Simulation summary

At the r2SCAN level, GaZn2 in Pnma shows a mean interband ε2 from 800 to 2500 nm of 26.
At the r2SCAN level, F6MgRu in P-31c shows a mean electron mass of 18.00 m_e.
According to r2SCAN shifted to the HSE06 gap, Gd2LiRbS4 in Cmcm has a refractive index at long wavelengths of 2.24, an electronic permittivity of 5.01, a refractive index at 589 nm of 2.36, a birefringence at long wavelengths of 0.051, a birefringence at 589 nm of 0.068 and a Abbe number of 13.
According to r2SCAN+rVV10, Sc2In3UTe6 in C2/m has a field gradient Vzz (Sc) of -0.52 ×10²¹ V/m², a field gradient's asymmetry (Sc) of 0.72, a quadrupole coupling size (Sc) of 2.75 MHz and a highest NQR line (Sc) of 0.558 MHz.
According to r2SCAN+U+rVV10, I6KSbV in P312 has an electron density of states mass of 2.6 m_e, an effective density of conduction states at 300 K of 1.1e+20 per cm³, a distance to the next conduction band of its spin of 0.01 eV, a hole mass of 3.9 m_e, a hole density of states mass of 3.0 m_e and an effective density of valence states at 300 K of 1.3e+20 per cm³.
At the r2SCAN level, Cs3GdO6Sb2 in P-3m1 shows an other spins edge below the valence band top of 0.19 eV and an other spins edge above the conduction band bottom of 0.03 eV.
At the r2SCAN level, layered perovskite LaNb2O7Rb in Imma shows a mean electron mass of 0.63 m_e.
According to r2SCAN, K3(B12H12)I in R-3m has an electrons per atom (filled shells, K 3p) of 6.0, a band centre from the valence band top (filled shells, K 3p) of -12.42 eV, an electrons per atom (filled shells, B 2p) of 2.5, an electrons per atom (filled shells, H 1s) of 1.0, a band centre from the valence band top (filled shells, H 1s) of -3.14 eV and an electrons per atom (filled shells, I 5p) of 5.7.